At the r²SCAN+rVV10 level, Ga5 N3 S3 (Pmm2) shows a volume per atom of 14.9 Å³ per atom.

At the r²SCAN+rVV10, averaged at 300 K level, anti-Ruddlesden-Popper Sr₄Sb₂O (I4/mmm) shows an average effective mass of holes of 0.50 mₑ.

At the HSE06 hybrid DFT level, Ba4 S10 Zr3 (I4/mmm) shows a calculated minimum direct energy gap of 1.57 eV.

According to r²SCAN+U, Ca2MnSbO6 (P21/m) has a calculated band gap of 0.98 eV.